Simulation summary

When H at the asymmetric 31° grain boundary (-5 -3 4)/(-3 2 1) in θ-CuAl2 (lowest arrangement found, 3.63 solute atoms per nm²) is calculated with DFT (PBEsol) (remark: not checked against measurements), the mean segregation energy per solute atom (segregated state minus most stable site in bulk CuAl₂) is -0.17 eV.

When the reaction RuCp2 → Ru(C5H5)* + C5H5* (dissociative adsorption) on clean TiN(100) (1.16 nm² cell) is calculated with r2SCAN+rVV10 (remark: its electronic state is in doubt; the saddle covers only a later part of the step), the zero-point vibrational contribution to the activation energy out of the adsorbed precursor state is -0.09 eV.

When the gas-phase dissociative electron attachment e⁻ + n-Si4H10 → SiH3SiH2SiH2⁻ + SiH3 (parent molecule: tetrasilane) is calculated with PBE0-D3(BJ)//ωB97X-D3(BJ) (remark: not checked against measurements), the reaction threshold energy from thermochemistry at 0 K is 1.17 eV.

When an Ir-for-Ga substitution (Ir_Ga) in InGaZnO₄ (indium gallium zinc oxide) (space group P2/m, monoclinic) (Ga and Zn ordered in rows, charge +3, spin 1/2, about Cs symmetry) is calculated with HSE06 hybrid DFT, the total spin-up minus spin-down population of the Ga atoms is 0.00 electrons, the total spin-up minus spin-down population of the In atoms is 0.00 electrons, the total spin-up minus spin-down population of the Ir atoms is 0.51 electrons, the total spin-up minus spin-down population of the O atoms is 0.49 electrons and the total spin-up minus spin-down population of the Zn atoms is 0.01 electrons.

When an In atom (bonded to 6 O at 2.09 to 2.28 Å) in amorphous InGaO_x (In/Ga = 1/2) (defect-free, quenched sample 2) is calculated with HSE06 on r2SCAN geometries (remark: such values missed their lab check, which had only other elements; a learned potential made the glass), the ¹¹⁵In quadrupole coupling C_Q (eQV_zz/h) is 194 MHz.

When the gas-phase dissociative electron attachment e⁻ + Nb(vinyl)Cl4 → NbCl4 + C2H3⁻ is calculated with r2SCAN-D4//ωB97X-D3(BJ) (remark: not checked against measurements), the reaction threshold energy from thermochemistry at 0 K is 1.54 eV.

We ran PBE0-D3(BJ)//ωB97X-D3(BJ) on the reactant complex of the gas-phase reaction Si(CH3)2(N(CH3)2)2 + SiF(OH)(OSiH3)2 → Si(CH3)2(N(CH3)2)(OSiF(OSiH3)2) + HN(CH3)2 (singlet; second reactant: a molecular model of a silanol beside a fluoride; surface modeled: silica) (remark: not checked against measurements) and found that its ΔH_298 with respect to the isolated reactants is -54.1 kJ/mol.

When the zinc–cesium neutral-atom pair in isolation (lowest electronic state found) is calculated with scalar-relativistic r2SCAN, the E_HOMO at R = 1.3 Å is -2.63 eV, the E_HOMO at R = 1.4 Å is -2.62 eV, the E_HOMO at R = 1.5 Å is -2.58 eV, the E_HOMO at R = 1.6 Å is -2.53 eV, the E_HOMO at R = 1.8 Å is -2.37 eV and the E_HOMO at R = 2 Å is -2.18 eV.

When one Cl2 molecule in a-Si₄O₅N₂ (at one cell's lowest site, centred 3.03 Å from the nearest atom of the undisturbed glass, closest contact Cl to O 2.96 Å, at rest) is calculated with r2SCAN+rVV10 (remark: a learned potential made the glass; for the intact gas, which may also react with the glass), the QTAIM charge of the molecule is 0.00 e, the bond length of the molecule is 1.982 angstrom, the maximum atomic displacement of the glass is 0.09 angstrom and the glass strain energy is 0.04 eV.

When H abstraction from adsorbed cyclopentadiene by the Rh(211) surface to form Cp(ads) and H(ads) is calculated with harmonic transition-state theory on optB88-vdW//rev-vdW-DF2 (remark: the same calculation in rev-vdW-DF2 missed its lab check on barriers), the log10 k_fwd (s⁻¹) at 200 °C is 7.2, the log10 k_fwd (s⁻¹) at 300 °C is 8.2, the log10 k_fwd (s⁻¹) at 400 °C is 8.9, the log10 kb (s⁻¹ per site, unit coverages) at 300 °C is 4.9 and the log10 of the reactive uptake coefficient per gas-surface collision at T = 300 °C is 0.0.

We ran HSE06 on r2SCAN geometries on a Zn atom (bonded to 4 O; 2.46 Å from the defect) at interstitial H (charge -1; as H on metal; nearest metals Zn at 1.6 Å, Zn at 2.0 Å, Zn at 2.5 Å, Zn at 2.7 Å and Zn at 3.1 Å) in amorphous oxide with a metal composition of In:Ga:Zn = 1:1:4 (remark: such values missed their lab check; a learned potential made the glass; usually not the lowest form at this charge) and found that its ⁶⁷Zn C_Q is 13.7 MHz.

When an interstitial Cr atom (Crᵢ) in ZnTe (zinc telluride) is calculated with r2SCAN+rVV10 with HSE06 band edges (remark: a lower state may be missing; the guest may have taken a host atom's site), the lowest stable charge state is 0.00 e.

When an O atom (neighbours Ga at 1.81 Å (which has 4 O), Ga at 1.83 Å (4 O), In at 2.19 Å (6 O); 1.63 Å from the defect) at an O vacancy (charge +2; the missing O was bonded to 1 In and 3 Ga; nearest metals In at 2.0 Å, Ga at 2.3 Å, Ga at 2.5 Å, Ga at 2.6 Å and Ga at 2.9 Å) in amorphous InGaO_x (In/Ga = 1/1) (1 eV broadening, energy scale calibrated to ZnO's measured peak) is calculated with LAK with a full core hole on r2SCAN geometries (remark: not checked against measurements; a learned potential made the glass), the cross section at the 1st of 6 maxima in the O K-edge NEXAFS spectrum is 0.95 Mb, the absolute height of the 2nd of 6 peaks in the oxygen K-edge absorption spectrum is 0.87 Mb, the O K-edge NEXAFS cross section at the 3rd of 6 maxima is 0.79 Mb, the O K-edge absorption cross section at the 4th of 6 peaks is 0.53 Mb, the O K-edge absorption cross section at the 5th of 6 peaks is 0.51 Mb and the O K-edge absorption cross section at the 6th of 6 peaks is 0.53 Mb.

We ran PBEsol on HSE06 geometries on the N–Al complex (Nᵢ–Al_Ga) in GaN (gallium mononitride) (charge +2, spin 1/2, about C1 symmetry, nucleus: Ga with 4 N at 1.92 to 1.97 Å, 5.36 Å from the atom with the most spin) and found that its CQ(⁶⁹Ga) is -9.13 MHz and its Voronoi atomic spin population ρ is 0.003 electrons.

We ran HSE06 on r2SCAN geometries on a Zn atom (bonded to 5 O at 2.02 to 2.22 Å) in amorphous oxide with a metal composition of In:Ga:Zn = 1:3:2 (defect-free, quenched sample 7) (remark: such values missed their lab check; a learned potential made the glass) and found that its ⁶⁷Zn C_Q is 9.3 MHz.

When one Cd atom on a free-standing pristine PtSe₂ monolayer with the octahedral 1T structure (at the transition state for passing through) is calculated with r2SCAN+rVV10, the ΔE_def(sheet) is 5.00 eV.

When the cadmium–mercury neutral-atom pair in isolation (lowest electronic state found, spin-unrestricted) is calculated with scalar-relativistic r2SCAN, the Nα − Nβ at R = 0.9 Å is 2, the Nα − Nβ at R = 1 Å is 2, the Nα − Nβ at R = 1.1 Å is 2, the Nα − Nβ at R = 1.2 Å is 2, the Nα − Nβ at R = 1.3 Å is 2 and the Nα − Nβ at R = 1.4 Å is 2.

We ran HSE06 hybrid DFT on monoclinic (P21/c) HfO2 with Ca on 6.25% of the cation sites and Mo on 6.25% of the cation sites (stress-free, one quasi-random Hf28Ca2Mo2O64 cell) (remark: not checked against measurements) and found that its mean optical dielectric constant is 4.39.

We ran rev-vdW-DF2 on cyclo[CH2CH2CH2CH2CHCH] adsorbed on Si-terminated TiSi(210) (axes b < c < a) (remark: this method missed its lab check) and found that its adsorbate binding energy (negative = attractive) is -0.83 eV and its formation energy relative to CH₄(g) and H₂(g) is 4.40 eV.

We ran rev-vdW-DF2 on the reaction cyclo[CCCHCHCH]* → cyclo[CCCCHCH]* + H* on Al/Ir-terminated IrAl(110) (remark: not checked against measurements) and found that its surface reaction energy ΔE, each adsorbate in its own cell is 1.17 eV.

When chlorine on the aluminum site in niobium trialuminide (space group I4/mmm, no. 139) (the 2b Al site, D022 structure) is calculated with LAK + defect scattering theory (remark: not checked against measurements; only the initial slope, as a whole at.% may add far less; may not be converged with the cell's size), the direction-averaged residual resistivity per atomic percent in the dilute limit is 117 μΩ cm per at.%.

We ran TASK on a Ga dangling bond (backed by three N) with added Cl near the interface of Al2SiO5 on GaN(0001) (0.8 Å into the GaN from interface 1, the Ga face, (0001), of GaN against Al2SiO5) (remark: one site in one model; a metastable level in HSE06; a lower structure may be missing; the passivant also bonds to other atoms; includes a wider rearrangement of the stack; the same calculation in HSE06 missed its lab check) and found that its thermodynamic charge-state transition energy (+2/+1) from the valence band top of GaN is 0.30 eV.

We ran HSE06 on r2SCAN geometries on a Zn atom (bonded to 4 O; to 5 O without the defect; 2.93 Å from the defect) at an O vacancy (charge 0; the missing O was bonded to 1 In and 3 Zn; nearest metals In at 1.5 Å, Zn at 1.5 Å, Zn at 2.4 Å, Zn at 2.9 Å and In at 3.5 Å) in amorphous oxide with a metal composition of In:Ga:Zn = 5:1:6 (remark: such values missed their lab check; a learned potential made the glass; it may ionize in a larger cell) and found that its ⁶⁷Zn C_Q is -33.5 MHz.

We ran r2SCAN+rVV10 on the (314̄0) 180° domain wall in wurtzite BN (an IDB* with a kink every 3½ cells, whose step moves those kinks, at -4% biaxial strain across the polar axis) and found that its B mean bond length (domain interior) is 1.524 angstrom, its mean bond distance around B atoms at the domain wall is 1.517 angstrom and its average B bond length at the saddle point of domain-wall motion is 1.514 angstrom.